formula  system  method  remark  Rh-C bond length in the transition state (breaking bond) [Å]  net charge on the adsorbate at the saddle point (Bader partitioning) [e]  ΔZPE‡ (forward) [eV]
reaction Rh(CH2CHCHCH2)(Cp)* → Rh(Cp)* + CH2CHCHCH2* on Rh(111) precovered with 5.7 NH per nm²  simulation cell of 1.57 nm² in the surface plane  rev-vdW-DF2  the barrier may be too high, as the path starts above the reactants' lowest state; the saddle has no imaginary mode on a rigid slab; DFT didn't follow the whole path  2.12  -0.32  -0.03